Q: What does PET-OMat-S (machine-learned potential) give for Fe3TlSe3 [P63/m]?
A: The E_form is -0.30 eV atom⁻¹.

Task: estimate the PET-OMat-S (machine-learned potential) result for Mg3PbS4 [Pm-3m] (on the lattice of Mg3CdS4).
Answer: lowest ω_opt(Γ) (< 0 if imaginary) 59.51 cm^-1

Q: What does PBE+D3(BJ) give for a 2D form of Sb2SSeI2?
A: The m_e* is 0.47 m_e.

Task: estimate the MACE-MPA-0 (machine-learned potential) result for ordered Sn0.5Si0.5O2 [R-3m, no. 166].
Answer: c44 5.46 GPa

Q: What does WC give for CoNiSi4 [P4/mmm, no. 123] (biaxially strained by -1.5% in the (001) plane)?
A: The calculated band gap is 0.00 eV.

Task: estimate the LAK result for L12 Pt3In.
Answer: E_form -0.44 eV atom⁻¹

Task: estimate the GGA-PBE result for TlInP2 [R3m, no. 160] (biaxially strained by +2% in the (11-20) plane).
Answer: unit cell dimension a 4.320 Å, unit-cell edge length c 21.32 Å, density 5.599 g/cm^3, mean distance to the closest neighbouring atom 2.621 Å, shortest P nearest-neighbour distance 2.612 Å and d_max from P to its first coordination shell 2.685 Å

Task: estimate the GGA-PBEsol result for TiNb2TaC4 [P2/m, no. 10].
Answer: E_form -0.75 eV atom⁻¹

Q: What does rev-vdW-DF2 give for ordered SnS0.5Se1.5 [P3m1, no. 156]?
A: The E_form is -0.37 eV atom⁻¹.

Task: estimate the PBE+U result for Rb4Mg3NiF12 [Cmmm].
Answer: cell volume per atom 14.0 Å³ per atom

Q: What does LDA (VWN) give for Li2PbNP [P4/mmm, no. 123]?
A: The calculated band gap is 0.00 eV.

Q: What does GGA-PBEsol give for TiMoN [I-4m2]?
A: The electronic DOS in a window of about ±0.2 eV centered on the Fermi energy is 0.550 states/eV per atom.

Q: What does GGA-PBE give for FePtNi [P3m1, no. 156] (at the lattice parameters of FeCoNi)?
A: The electronic DOS in a window of about ±0.2 eV centered on the Fermi energy is 0.903 states/eV per atom, the ⟨v_F⟩ is 3.852 10⁵ m/s, the near-E_F spin polarization is -17.30 % and the highest spin magnetic moment among all atomic sites is 2.422 μB.

Task: estimate the GFN1-xTB (tight binding) result for ordered Si0.5Ge0.5 [R-3m, no. 166] (+3% strain along [11-20], no Poisson relaxation).
Answer: E(ε) − E(0) 8.264 meV atom⁻¹ and longitudinal stress in uniaxial tension (+) or compression (−) 3.670 GPa

Task: estimate the HSE06+D3(BJ) result for Cd6S5Se [P-4m2, no. 115].
Answer: calculated E_g^dir 2.001 eV

Q: What does GGA-PBE give for RbTlBi2O4 [C2] (+1% uniaxial strain along [100])?
A: The unit cell dimension a is 7.897 Å, the density is 6.795 g/cm^3, the mean distance to the closest neighbouring atom is 2.276 Å, the shortest O nearest-neighbour distance is 2.113 Å and the ⟨ε_⊥⟩ is -0.490 %.

Q: What does GGA-PBE give for MnGa4 [Im-3m, no. 229] (remark: doubtful: it includes the strain energy of another functional's geometry)?
A: The E_form is -0.18 eV atom⁻¹.

Task: estimate the r²SCAN result for Pb5C4Ge [P3m1, no. 156] (at 1 gigapascals).
Answer: ΔV/V -1.296 %

Task: estimate the PBE+D3(BJ) result for AgH4SbO4 [P2/m, no. 10].
Answer: calculated E_g^dir 1.169 eV

Q: What does GFN1-xTB (tight binding) give for Si2C3 [I-4m2, no. 119] (ε_[001] = -2.4%, uniaxial)?
A: The cell volume per atom is 9.9 Å³ per atom.

Q: What does GGA-PBE give for SrLaZnTaO6 [F-43m, no. 216] (remark: without LO-TO splitting)?
A: The highest optical phonon frequency at Γ is 827 cm^-1.

Task: estimate the PET-OMat-S (machine-learned potential) result for ThPt2Ge2 [P4/nmm, no. 129] (biaxially strained by +2% in the (001) plane).
Answer: cell volume per atom 19.6 Å³ per atom

Q: What does GGA-PBE give for Ru6Rh7Co [P3m1, no. 156] (biaxially strained by -1% in the (0001) plane)?
A: The magnetic moment is 0.11 μ_B/atom.

Q: What does HSE06@PBE give for KRbAu2O4 [Amm2, no. 38]?
A: The calculated E_g^dir is 3.663 eV.